HSE run on B5PAsSb3 (R3m), +1.5% biaxial strain in the (10-10) plane finished: calculated band gap = 0.9 eV
DFT-LDA run on chalcopyrite copper indium selenide (I-42d, tetragonal) (remark: doubtful: it includes the strain energy of another functional's geometry) finished: formation energy = -0.4 eV/atom; vs expt.: formation enthalpy = -0.52 eV/atom
r²SCAN+SOC run on HfZrS3Te (Cm), +0.75% biaxial strain in the (100) plane finished: calculated band gap = 0.2 eV
r²SCAN run on Sc-Hf-Cu compound ScHfCu2 (I4/mmm, tetragonal) finished: volume = 17 Å³/atom